DFT results

Q: What does rev-vdW-DF2 give for cyclo[CH₂CH₂CH₂CH₂CH₂]* ⟶ cyclo[CH₂CH₂CH₂CH₂CH]* + H* on RuAl(100) with Al termination (remark: this method missed its lab check)?
A: The activation energy from the adsorbed reactant is 1.23 eV and the transition-state energy relative to the gas-phase reactant is 0.82 eV.

Q: What does rev-vdW-DF2 give for the decomposition of molecularly adsorbed CO to surface-bound C and O on the rhodium (211) face with a pre-existing O adlayer of 7.5 atoms/nm² (1.07 nm² cell) (remark: this method missed its lab check on clean surfaces' barriers; the layer rearranges into a higher form than its reference, and a lower one may exist; the barrier may be too low, as DFT didn't follow the whole path)?
A: The activation energy from the adsorbed reactant is 2.81 eV, the reverse activation energy relative to the separately adsorbed products is 1.41 eV, the transition-state energy relative to the gas-phase reactant is 1.14 eV and the E_TS(covered) − E_TS(clean), both relative to the gas phase is 1.61 eV.

Task: estimate the rev-vdW-DF2 result for the surface reaction SiClF₂_ads → SiClF_ads + F_ads on tetragonal MoSi₂(110) terminated by both Mo and Si atoms (remark: this method missed its lab check).
Answer: activation energy from the adsorbed reactant 0.88 eV

Q: What does r2SCAN+rVV10//rev-vdW-DF2 give for decomposition of surface-bound Mo((CH₃)₃CN) to adsorbed Mo and adsorbed (CH₃)₃CN on molybdenum (111) (remark: the same calculation in rev-vdW-DF2 missed its lab check)?
A: The activation energy from the adsorbed reactant is 0.93 eV.

Task: estimate the optB88-vdW//rev-vdW-DF2 result for CH₃CHCH₃_ads → CH₃CHCH₂_ads + H_ads on silicon-terminated TiSi₂(111) with the C54 structure (remark: the same calculation in rev-vdW-DF2 missed its lab check).
Answer: activation energy from the adsorbed reactant 1.37 eV

Q: What does optB88-vdW//rev-vdW-DF2 give for CF₃C(O)CC(CF₃)O(ads) → CF₂C(O)CC(CF₃)O(ads) + F(ads) on the Ir(211) surface (remark: the same calculation in rev-vdW-DF2 missed its lab check)?
A: The activation energy from the adsorbed reactant is 0.84 eV.

Task: estimate the r2SCAN+rVV10//rev-vdW-DF2 result for the reaction Ru(C2H5)(Cp)* → Ru(C2H5)* + (Cp)* on Ru(10-11) (remark: the same calculation in rev-vdW-DF2 missed its lab check; the barrier may be far too high, as the path may not begin at the reactant's lowest pose).
Answer: activation energy from the adsorbed reactant 0.71 eV

Task: estimate the rev-vdW-DF2 result for CHNH(ads) → HCN(ads) + H(ads) on Si-terminated TaSi₂(101̄2) (remark: this method missed its lab check; the surface itself rearranges).
Answer: activation energy from the adsorbed reactant 1.08 eV